DFT results

Compound, Symmetry, System, Functional, Remark, Principal ²⁹Si hyperfine value (smallest in size) [MHz], Principal ²⁹Si hyperfine value (middle in size) [MHz], Principal ²⁹Si hyperfine value (largest in size) [MHz]
diamond cubic silicon, Fd-3m, "defect pair of an interstitial H atom and a substitutional Ag dopant, charge -1, spin 1/2, about Cs symmetry, nucleus: Si with 4 Si at 2.35 to 2.36 Å, 3.8 Å from the atom with the most spin, mean of 2 alike, the higher in axial coupling's size of 2 such", HSE06 hybrid DFT, not fully relaxed; the isotropic part lacks core polarization, -9.32, -9.61, -15.7